Computed values

[a mean-field microkinetic model on optB88-vdW//rev-vdW-DF2 (worse than guessing on published processes)] thermal ALD of TaN on N-terminated ε-TaN(10-11) from Ta(CH3)3Cl2, then NH3, then H2, doses: 10 Pa for 2 s then 100 Pa for 10 s then 100 Pa for 10 s, with 5 s purges (remark: this model missed its lab check; the model lacks some of a nitride's states, so a lack of growth may be false; growth from the precursor alone may be false; the model has no sink for the precursor's carbon, so any that stays limits growth; no growth of TaN, with solid C favoured; that may be false, as this functional puts deposition too far uphill): net N GPC at 100 °C = 0.00 atoms/nm², net Ta GPC at 100 °C = 0.00 atoms/nm²
[a mean-field microkinetic model on optB88-vdW//rev-vdW-DF2 (worse than guessing on published processes)] thermal ALD of TiN on N/Ti-terminated TiN(100) from Ti(CH3)2Cp2, then (CH3)2NNH2, doses: 10 Pa for 2 s then 100 Pa for 10 s, with 5 s purges (remark: this model missed its lab check; the model lacks some of a nitride's states, so a lack of growth may be false; the model has no sink for the precursor's carbon, so any that stays limits growth; no growth of TiN; that may be false, as this functional puts deposition too far uphill): net N GPC at 100 °C = 0.00 atoms/nm², net Ti GPC at 100 °C = 0.00 atoms/nm², net N GPC at 200 °C = 0.010 atoms/nm², net Ti GPC at 200 °C = 0.010 atoms/nm²